monoclinic hafnium(IV) oxide, Mg substituting for Hf paired with Ta substituting for Hf, q = 0, S = 1/2, approximately C1 symmetry
functional: HSE
remark: this charge is never the stable one
total spin population on the Hf atoms: -0.03 electrons
total spin population on the Mg atoms: 0.00 electrons
total spin population on the O atoms: 1.03 electrons
total spin population on the Ta atoms: 0.00 electrons

rock salt Al0.75Sc0.25N with P on 4.17% of the anion sites, zero pressure, one Al36Sc12P2N46 SQS
functional: HSE06 on r²SCAN+rVV10 geometries
remark: not checked against measurements
valence band offset relative to the wurtzite phase (anion-aligned): 1.51 eV
conduction band edge position relative to the wurtzite conduction band edge, aligned at the anions: -0.28 eV

otherwise Cl-terminated Ge(001)-(2×1), reaction BCl3(g) → BCl2* + Cl* (dissociative adsorption) at the two atoms of one dimer (bare Ge and bare Ge), surface supercell of 2.56 nm²
functional: transition-state theory on rev-vdW-DF2//r²SCAN+rVV10
remark: r2SCAN+rVV10 missed its lab check on barriers; a barrierless path may exist
log10(rate/s⁻¹) per free site from the gas at 1 Torr, 300 °C: 3.4
log10(rate/s⁻¹) per free site from the gas at 1 Torr, 400 °C: 3.1
log10(rate/s⁻¹) per free site from the gas at 1 Torr, 500 °C: 2.9
log10 of the rate constant in s⁻¹ from the adsorbed state at 300 °C: 10.3
log10 of the rate constant in s⁻¹ from the adsorbed state at 400 °C: 10.5
log10 of the rate constant in s⁻¹ from the adsorbed state at 500 °C: 10.7

tetragonal TiAl3 (titanium trialuminide) (I4/mmm, No. 139), Sb substituting for Ti, chemical-potential range limited by precipitation of the pure elements or by vacancies forming spontaneously, without other compounds as competing phases
functional: r²SCAN
remark: not checked against measurements
heat of solution of bulk antimony at the Ti-rich limit: 3.86 eV
heat of solution of bulk antimony at the Al-rich limit: 2.12 eV

hexagonal TaN (tantalum(III) nitride) (P-6m2, No. 187), interstitial Ir (Ir_{i}) diffusion
functional: RPBE on r²SCAN geometries
remark: not checked against measurements
activation energy for migration within the (001) plane: 2.17 eV
upper bound on the barrier to 3D long-range migration, Em: 3.70 eV
dissolution energy of Ir at the rate-limiting saddle point (reference: bulk iridium): 13.73 eV

SiO2 on Si(001) (model 3), Si dangling bond (backed by three Si, a centre of the Pb family) near the interface, 0.9 Å into the Si from interface 1, total charge 0, reaction: Si-H + NH3 → Si-NH2 + H2
functional: RPBE + transition-state theory with a kT/h prefactor
remark: one path at one site in one model; not checked against measurements
log₁₀ of the forward reaction rate (s⁻¹) including zero-point energy at 125 °C: -1.2
log₁₀ of the forward reaction rate (s⁻¹) including zero-point energy at 400 °C: 4.8
log10(k_rev/s⁻¹) with zero-point energy correction at 125 °C: -0.6
log10(k_rev/s⁻¹) with zero-point energy correction at 400 °C: 5.2

Ge vacancy near the Al2O3/Ge(001) interface, 0.6 Å into the Ge from interface 1, the upper (001) face of Ge against Al2O3, at a site bonded to 2 Ge + 2 O
functional: HSE
remark: one site in one model; a metastable level; the defect moves or rebonds away from this site; its rebonding leaves an atom further out short of a bond; not converged with the cell's size; this method missed its lab check; includes rebonding
charge transition level above the Ge VBM for -4 → -3, at the fixed geometry of the initial charge state: 0.71 eV
mass-weighted displacement ΔQ between charge states -3 and -4: 8.9 amu^½ Å

the aqueous cleavage of the Si-Br bond of Si(SiH3)3-Br (a cluster model of silicon after a halogen's etch) by acid hydrolysis with H3O⁺, 2 further explicit waters, etchant at 1 mol/L, associative path
functional: ωB97M-V/SMD//B3LYP-D4
remark: this method missed its lab check; no saddle was found, so a constrained structure stands in for it; probably too high, as the hydronium must stay beside the bond
Gibbs energy of the Si–Br cleavage transition state (TS2) at 25 °C measured from the reactants at infinite separation: 75.9 kJ/mol

α-cristobalite SiO2(101) with 4.9 single silanols per nm², reaction O-Mg(C5H5)* + H2 → O-MgH* + CpH (co-reactant's ligand exchange; following O-H* + MgCp2 → O-Mg(C5H5)* + CpH; the grafted Mg is bonded to one O and one OH of the surface), 1.63 nm² cell
functional: HSE06-D3(BJ)//r²SCAN+rVV10
lowest unoccupied eigenvalue of the final-state slab (E_vac = 0, any gas-phase product removed): -1.48 eV

Si (elemental silicon), substitutional Au paired with substitutional Sb, charge -1, spin 1/2, about Cs symmetry, nucleus: Sb with 3 Si at 2.53 Å and 1 Au at 2.64 Å, part of the defect, 2.64 Å from the atom with the most spin
functional: HSE
remark: the isotropic part lacks core polarization
principal component of the ¹²¹Sb hyperfine A tensor with the lowest absolute value: -90.5 MHz
antimony-121 hyperfine interaction tensor eigenvalue of second-largest magnitude: -92.2 MHz
¹²¹Sb HFC tensor principal component (largest in magnitude): -96.1 MHz

tetragonal Os2Al3 (I4/mmm, No. 139), self-supporting film (orientation (101), thickness 1.88 nm), 31 atomic layers, symmetric Al termination, as-cut d12 = 0.59 Å to the subsurface Al layer
functional: PBEsol + non-self-consistent spin-orbit coupling on rescaled r²SCAN geometries
remark: functionals differ widely on its moments; run without spin, though it may be magnetic
g(EF), electronic density of states per atom at the Fermi level: 0.397 states/(eV atom)

α-Ga2O3 (R-3c) doped with Ge on 1.56% of the Ga sites (6.5×10²⁰ cm⁻³), periodic charge-neutral doping, pristine r2SCAN lattice constants, SOC not included
functional: LAK on r²SCAN geometries
remark: not checked against measurements
EF − EC (undoped host with the same number of electrons in jellium): 0.865 eV

α-PdCl2 (110) surface, reaction Pd* + 2 Cl* + 2 H2(g) → Pd vacancy + PdH2(g) + 2 HCl(g) at a top Pd atom (originally bonded to 4 Cl), cell area 1.55 nm²
functional: r²SCAN+rVV10
remark: this method missed its lab check on which materials etch
overall reaction energy per removed atom: 5.70 eV

reactant complex of the gas-phase oxidative addition Cu(acac) + N2H4 → Cu(acac)(NH2)2, singlet; acac: acetylacetonate
functional: r²SCAN-D4//ωB97X-D3(BJ)
remark: not checked against measurements
enthalpy at 298 K with respect to the infinitely separated reactants: -135.6 kJ/mol

non-crystalline In–Ga–Zn oxide with [In]:[Ga]:[Zn] = 2:2:1, O atom (neighbours Ga at 1.85 Å (which has 4 O), Ga at 1.99 Å (6 O), In at 2.07 Å (6 O)), quench 7, defect-free, rearranged to lower energy, 1 eV broadening, energies calibrated to expt. ZnO peak
functional: r²SCAN with half a core hole
remark: not checked against measurements; a learned potential made the glass
O K-edge XANES peak height (absolute cross section, peak 1 of 4): 0.97 Mb
oxygen K-edge photoabsorption cross section at peak 2 of 4: 0.91 Mb
photoabsorption cross-section σ at the 3rd of 4 O K-edge peaks: 0.86 Mb
oxygen K-edge X-ray absorption cross section at peak 4 of 4: 0.47 Mb

reaction Ru(dmbd)(CO)3* → Ru(CH3C(CH)C(CH2)CH3)(CO)3* + H* on Al/Ru-terminated RuAl(110), dmbd: 2,3-dimethylbutadiene
functional: harmonic transition-state theory on RPBE//rev-vdW-DF2
log10(kf/s⁻¹) at 200 °C: 11.0
log10(kf/s⁻¹) at 300 °C: 11.4
log10(kf/s⁻¹) at 400 °C: 11.7
log10 of the reverse rate coefficient in s⁻¹ per surface site at 300 °C, for unit coverages of the reacting species: 1.3
base-10 logarithm of the reactive sticking coefficient at 300 °C: -5.1

Al2SiO5 on GaN(0001), N atom (bonded to 1 Ge at 1.92 Å and 3 Ga at 1.96 to 2.02 Å; bonded to the added Ge; 1.5 Å into the GaN from the interface at the Ga face (0001) of GaN) at a Ga dangling bond (backed by three N) with Ge in place of the Ga (charge +1; spin moment 1 μB; 0.9 Å into the GaN from the interface at the Ga face (0001) of GaN) in a stack
functional: PBEsol ΔSCF on HSE06 geometries
remark: atoms' shifts narrowly missed their lab check; one small model of the interface; the mean of any spin-split line
XPS binding-energy shift of N 1s from the same atom's defect-free value: 0.92 eV

the aqueous cleavage of the Sn-O bond of SnF3-OSn(OH)3 (a cluster model of SnO2) by H3PO4, 3 further explicit waters, etchant at 1 mol/L, a path on which the metal first binds the new group
functional: ωB97M-V/SMD//B3LYP-D4
remark: this method missed its lab check; rough, as its top isn't a saddle; the metal has fewer neighbors than in many solids, so may react far more easily than its film; the metal may hold too few waters; ωB97M-V's barriers on metals are below measured ones; forms with a further bridge, which can be much lower, were left out
largest free energy barrier at 25 °C measured from the reactants or any preceding minimum: 72.4 kJ/mol
base-10 logarithm of the per-bond Eyring rate in s⁻¹ at 25 °C and an etchant concentration of 1 mol L⁻¹: 0.1

gaseous SiH3(hfac), name: (hexafluoroacetylacetonato)silane
functional: G0W0@ωB97X-D3(BJ)//ωB97X-D3(BJ)
EB of occupied level 7 (numbered from the HOMO, degenerate levels grouped): 15.1 eV
EB of occupied level 8 (numbered from the HOMO, degenerate levels grouped): 15.3 eV
EB of occupied level 9 (numbered from the HOMO, degenerate levels grouped): 15.7 eV
EB of occupied level 10 (numbered from the HOMO, degenerate levels grouped): 15.8 eV
EB of occupied level 11 (numbered from the HOMO, degenerate levels grouped): 16.3 eV
EB of occupied level 12 (numbered from the HOMO, degenerate levels grouped): 16.4 eV

gallium zinc oxide (amorphous, 1 Ga per 1 Zn), O atom (neighbours Ga at 1.88 Å (which has 4 O), Zn at 1.97 Å (4 O), Ga at 2.00 Å (6 O)), pristine structure from quench run 7
functional: HSE06 ΔSCF on r²SCAN geometries
remark: not checked against measurements; a learned potential made the glass
O 1s core-level binding energy shift relative to the O average in the defect-free film: -0.11 eV

rock-salt ZrN (Fm-3m), Li on Zr's site
functional: r²SCAN
remark: not checked against measurements
rate of change of formation energy with (001) in-plane biaxial tensile strain: 87 meV/%
formation energy change per unit tensile strain under [100] uniaxial stress: 36 meV/%

the aqueous conversion of [Cd(HSO4)(H2O)5]⁺ (octahedral, singlet, ligand bound by 1 sulfuryl O, protonated at sulfuryl O) to [Cd(HSO4)(H2O)6]⁺ (capped octahedral, singlet, ligand bound by 1 sulfuryl O, protonated at sulfuryl O), balanced by liquid water; ligand, in any protonation state: sulfate
functional: PBE0-D3(BJ)/SMD//B3LYP-D4 with no outer waters
remark: not checked against measurements
ΔG° at 25 °C: 12.7 kJ/mol

(2×2)-O/Ru(0001) (0.25 ML, hcp hollow), C atom (bonded to 3 C and Hf; one of 2 alike) of intact adsorbed Hf(MeCp)2Me(OMe), adsorption density 0.57 nm⁻²
functional: r²SCAN on r²SCAN+rVV10 geometries
remark: at best metastable, as a reacted form is lower
ground-state Bader charge of C: -0.14 e
final-state Bader charge of C, including the core-hole charge: -1.25 e
Bader electrons gained by the adsorbate upon core-hole creation (overestimates the charge transfer): 0.49

Co(0001) (clean surface), C atom (bonded to N and 2 C) of intact adsorbed benzotriazole, adsorption density 1.19 nm⁻²
functional: PBEsol ΔSCF on r²SCAN+rVV10 geometries
remark: not checked against measurements
core-level C 1s binding-energy shift (relative to C bonded to N and 2 C in gaseous benzotriazole, 1.36, 1.39 and 1.41 Å from its heavy neighbours, after adding the adsorbate-free surface's work function): -0.88 eV

zinc-blende GaP (F-43m), O on P's site next to interstitial H, charge +1, spin 1/2, about Cs symmetry, nucleus: Ga with 4 P at 2.35 to 2.36 Å, 3.73 Å from the atom with the most spin, mean of 2 alike
functional: HSE
remark: this charge is never the stable one; the isotropic part lacks core polarization
isotropic hyperfine parameter a(⁶⁹Ga): 73.4 MHz
⁶⁹Ga anisotropic hyperfine parameter b (A∥ = a + 2b): 5.09 MHz

InP (indium monophosphide), Be substituting for In paired with a P-on-In antisite, charge -1, Cs symmetry, local vibrational mode: the 12th highest of 13 found about its light atoms, in a phonon gap
functional: r²SCAN
remark: further local modes may be missing; the cell may be too small
E_kin(atom)/E_kin(mode) for one P at 2.90 Å from the defect P: 0.28
fraction of the mode's kinetic energy localized on the defect's P atom: 0.11
fraction of the mode's kinetic energy on a nearby In atom (largest contribution among 3 such atoms): 0.10
mode kinetic energy fraction on the 2nd-largest contributor of 3 nearby In atoms: 0.09
fraction of the mode's kinetic energy on a nearby In atom (3rd largest contribution among 3 such atoms): 0.09
proportion of the vibrational mode's kinetic energy localised on the phosphorus neighbour with the greater share among the 2 at 2.32 Å from the defect's phosphorus: 0.07

gas-phase dissociative electron attachment e⁻ + NbPhCl4 → NbPhCl3 + Cl⁻
functional: ωB97M-V//ωB97X-D3(BJ)
remark: not checked against measurements
thermodynamic threshold energy at 0 K: -0.59 eV

gaseous RuBr, name: ruthenium monobromide
functional: G0W0@ωB97X-D3(BJ)//ωB97X-D3(BJ)
remark: not checked against measurements
EB of occupied level 1 (numbered from the HOMO, degenerate levels grouped): 8.1 eV
EB of occupied level 2 (numbered from the HOMO, degenerate levels grouped): 8.9 eV
EB of occupied level 3 (numbered from the HOMO, degenerate levels grouped): 10.0 eV
EB of occupied level 4 (numbered from the HOMO, degenerate levels grouped): 10.2 eV
EB of occupied level 5 (numbered from the HOMO, degenerate levels grouped): 10.7 eV
EB of occupied level 6 (numbered from the HOMO, degenerate levels grouped): 11.1 eV

cubic Al3Sc (scandium trialuminide) (Pm-3m, No. 221), randomly distributed Nb_Sc substitutional defects, defect-to-lattice-site ratio 12.0:100, corresponding to 48% of the scandium positions
functional: GGA-PBEsol
root-mean-square displacement of atoms from their ideal lattice positions: 0.03 Å
peak principal strain w.r.t. the perfect crystal of equal volume, any cell, error up to 2 percentage points: 0.1 %

monoclinic ZrO2 (P21/c), Au on Zr's site, net spin 1 μB at charge -2 and 0 μB at charge -3, in a metastable form at charge -3
functional: HISS + one-dimensional multiphonon theory with HSE06 coupling
remark: depends on where the coupling is taken; such values missed their lab check badly, and real capture can be far faster
σn(T = 300 K) for direct multiphonon capture of an electron at a defect of charge -2: 7.2e-18 cm²

reaction Zr(MeCp)2(CH3)* → Zr(MeCp)2* + CH3* on Al-terminated D023-ZrAl3(110)
functional: r²SCAN+rVV10//rev-vdW-DF2
remark: the same calculation in rev-vdW-DF2 missed its lab check
reaction barrier measured from the adsorbed reactant: 0.72 eV

gaseous AsH2(NEt2), name: (diethylamino)arsine
functional: ωB97M-V//ωB97X-D3(BJ)
remark: the ion is at best metastable
N 2p character of the added electron's orbital in the geometry-optimised anion: 50 %
As 4p character of the added electron's orbital in the geometry-optimised anion: 32 %
H 1s character of the added electron's orbital in the geometry-optimised anion: 10 %